Computed values

## p(2×2) asymmetric-dimer reconstruction of clean Si(100), Cl atom (bonded to Si of the surface; one of 2 alike) of reacted WCl5 (split into Cl3W (on Si) and 2 × Cl (on Si)), surface concentration Γ = 0.85 nm⁻²
PBEsol ΔSCF on r2SCAN+rVV10 geometries results
remark: its lab check passed, but had no case like this; other products may be lower
core-level Cl 2p3/2 binding energy (from the vacuum level of the adsorbate-free surface, calibrated to one measured line): 203.98 eV

## hydroxylated (111) surface of MgO with a bridging OH coverage of 13.1 nm⁻², Cl atom (bonded to Mo; one of 2 alike) of intact adsorbed MoO2Cl2, surface concentration Γ = 1.09 nm⁻²
r2SCAN ΔSCF on r2SCAN+rVV10 geometries results
remark: its lab check passed, but had no case like this; a bond of the surface opens; less sure, as electrons probably drifted into a level that the hole pulls down
core-level Cl 2p3/2 binding energy (from the vacuum level of the adsorbate-free surface, calibrated to one measured line): 201.74 eV

## pristine aluminum (111) substrate, Cl atom (bonded to Al of the surface) of the adsorbed product of the step AlCl3 → AlCl2* + Cl*, surface concentration Γ = 0.91 nm⁻²
r2SCAN ΔSCF on r2SCAN+rVV10 geometries results
remark: its lab check passed, but had no case like this; the product may have lower forms
core-level Cl 2p3/2 binding energy (from the Fermi level, calibrated to one measured line): 198.05 eV

## pristine monoclinic HfO2(-111), Cl atom (bonded to Mo; 2.4 Å above the adsorbate-free surface's top heavy atom) of intact adsorbed MoOCl4, surface concentration Γ = 0.76 nm⁻²
r2SCAN ΔSCF on r2SCAN+rVV10 geometries results
remark: its lab check passed, but had no case like this
core-level Cl 2p3/2 binding energy (from the vacuum level of the adsorbate-free surface, calibrated to one measured line): 204.29 eV